Computed values

[r²SCAN] monoclinic Sc3InN4 (C2/c, monoclinic): energy difference ΔE with respect to the C2/m arrangement having 46% dissimilar-atom pairs = -7.094 meV atom⁻¹